Computed values

Formula  System  Theory  Remark  Result
H₂(ad) → 2 H(ad) on the hfac-precovered Ir(211) surface, 2.2 hfac per nm²  1.82 nm² cell, hfac: hexafluoroacetylacetonate  RPBE//rev-vdW-DF2  the saddle is mainly another motion than the bond's breaking  reverse activation barrier from the separately adsorbed products 1.03 eV
cleavage of adsorbed Si₃H₈ to adsorbed SiH₃SiH₂SiH₂ plus adsorbed H on Ru/Si-terminated CsCl-type RuSi(110) precovered to 6.2 CO per nm²  in-plane cell area 0.97 nm²  RPBE//rev-vdW-DF2  -  reverse activation barrier from the separately adsorbed products 0.93 eV; energy of the transition state relative to the gas-phase reactant 0.86 eV; energy of the transition state less that on the clean surface, both relative to the gas 2.44 eV
the reaction Si3H8* → SiH3SiH2* + SiH3* on Si-terminated tetragonal WSi2(112) precovered with 4.8 CH3 per nm²  1.24 nm² cell  optB88-vdW//rev-vdW-DF2  the same calculation in rev-vdW-DF2 missed its lab check on clean surfaces' barriers; the layer rearranges into a higher form than its reference, and a lower one may exist; the barrier may be too high, as the path starts above the reactants' lowest state; DFT didn't follow the whole path  reverse activation barrier from the separately adsorbed products 1.10 eV
SiH₄* → SiH₃* + H* on I-precovered, Si-terminated Mo₃Si(110) (6.7 I/nm²)  in-plane cell area 1.35 nm²  rev-vdW-DF2  this method missed its lab check on clean surfaces' barriers; the layer rearranges into a higher form than its reference, and a lower one may exist  reverse activation barrier from the separately adsorbed products 0.55 eV; energy of the transition state relative to the gas-phase reactant 0.67 eV